C2 adsorbed on the Si/Ti termination of Ti5Si3(0001); rev-vdW-DF2 (remark: the program warned about an electronic state; an adsorbed atom has sunk below the surface); shortest adsorbate-to-substrate C–Ti bond distance 1.95 Å; shortest adsorbate-to-substrate C–Si bond distance 2.14 Å; r(C–C) within the adsorbate 1.56 Å